With MACE-MPA-0 (machine-learned potential), we obtain for Mn2Fe3Ni2 in I4mm, No. 107 (-3% biaxial strain in the (110) plane, other dimensions held) an energy relative to the unstrained structure of 24.21 meV per atom and a mean in-plane normal stress in the tension-positive convention of -12.40 GPa.
Calculations on orthorhombic tridymite (SiO2) in C2221 (-1% uniaxial strain along [100]) with PBEsol yield an energy relative to the unstrained structure of 0.493 meV per atom and an axial stress under uniaxial loading (tensile positive) of -0.549 GPa.
With EAM (force field), we obtain for Co2Pt5Ni3 in C2/m, No. 12 (+0.8% biaxial strain in the (001) plane) an energy relative to the unstrained structure of 1.292 meV per atom and a mean in-plane normal stress in the tension-positive convention of 2.019 GPa.
Calculations on MgHg5S2Te4 in P3m1, No. 156 (+1.2% biaxial strain in the (0001) plane) with LDA yield an energy relative to the unstrained structure of 2.099 meV per atom and a mean in-plane normal stress in the tension-positive convention of 0.958 GPa.